DFT results

| formula | space group | measured | theory | result |
|---|---|---|---|---|
| ZnSc8Ti9N18 | #12 | - | r2SCAN, from the optical spectrum | Drude plasma energy ħω_p 4.08 eV |
| hexagonal NbB2 | - | Young's modulus 637 GPa (ε, AlB2 type) | DFT-r2SCAN | rigidity modulus 212 GPa; Young modulus 514 GPa |